Simulation summary

Within transition-state theory on ωB97M-V//r2SCAN+rVV10, the reaction SiH3* → SiH2* + H* (decomposition of an adsorbed fragment; the group's H moves to a surface As atom that is three or more bonds from its site, and its Si atom bonds to a surface Ga atom that is two bonds from its site) at a threefold atom at the trench's edge and the dimer atom that it bears (Ga-SiH3 and As-H) on β2 phase of the otherwise clean GaAs(001)-(2×4) surface (in-plane supercell area 2.55 nm²) (remark: r2SCAN+rVV10 missed its lab check on barriers) is found to have a log10 of the rate constant of crossing the barrier in s⁻¹ (400 °C) of -4.0, a log10 of the rate constant of crossing the barrier in s⁻¹ (550 °C) of -1.0 and a log10 of the rate constant of crossing the barrier in s⁻¹ (700 °C) of 1.0. Within r2SCAN on r2SCAN+rVV10 geometries, an F atom (bonded to C) of intact adsorbed CF on clean (100) surface of TiN (adsorbate coverage of 0.86 per nm²) (remark: at best metastable, as a reacted form is lower) is found to have a Bader charge of F (ground state) of -0.70 e, a Bader charge of F (with the core hole, counting its charge) of -0.03 e and an adsorbate's gain of Bader electrons with the core hole (which overstates the charge transfer) of 0.67. gaseous VMe (name: methylvanadium) was studied in binary-encounter-Bethe (BEB) theory on G0W0 levels//ωB97X-D3(BJ) (remark: not checked against measurements), where its electron-impact ionization rate coefficient (Maxwellian electrons, kT = 2 eV) equals 9.9e-16 m³/s, its electron-impact ionization rate coefficient (Maxwellian electrons, kT = 3 eV) equals 5e-15 m³/s, its electron-impact ionization rate coefficient (Maxwellian electrons, kT = 5 eV) equals 2.2e-14 m³/s and its electron-impact ionization rate coefficient (Maxwellian electrons, kT = 10 eV) equals 8.3e-14 m³/s. Within PBEsol, cubic cobalt aluminide in Pm-3m (constant hydrostatic P = 4 GPa, tension ∥ [100], other σ_ij relaxed, σ and ε referenced to the state under P alone) (remark: past the first instability in r2SCAN) is found to have a true tensile stress (at 57.5% tensile strain) of 49.8 GPa, a true tensile stress (at 60% tensile strain) of 50.2 GPa, a true tensile stress (at 62.5% tensile strain) of 50.3 GPa, a true tensile stress (at 65% tensile strain) of 50.2 GPa, a true tensile stress (at 67.5% tensile strain) of 49.8 GPa and a true tensile stress (at 70% tensile strain) of 49.1 GPa.